Simulation summary

When a complex of a La-for-Al substitution and a Ca-for-Al substitution in α-Al₂O₃ (R3̄c, rhombohedral) (charge 0, spin 1/2, about C1 symmetry, nucleus: Al with 6 O at 1.86 to 1.99 Å, 1.86 Å from the atom with the most spin) is calculated with HSE06 (remark: the isotropic part lacks core polarization), the smallest-magnitude principal value of the ²⁷Al hyperfine tensor is -10.3 MHz, the principal ²⁷Al hyperfine coupling of second-largest magnitude is -12.0 MHz and the ²⁷Al principal hyperfine constant Aii (largest in magnitude) is -12.8 MHz. We ran HSE06 on a complex of a vacant N site and a Hf-for-Al substitution in 2H-AlN (charge -1, spin 1/2, about C1 symmetry, nucleus: Al with 3 N at 1.93 to 1.95 Å, 2.83 Å from the atom with the most spin) (remark: the isotropic part lacks core polarization) and found that its smallest-magnitude principal value of the ²⁷Al hyperfine tensor is 225 MHz, its principal ²⁷Al hyperfine coupling of second-largest magnitude is 229 MHz and its ²⁷Al principal hyperfine constant Aii (largest in magnitude) is 276 MHz.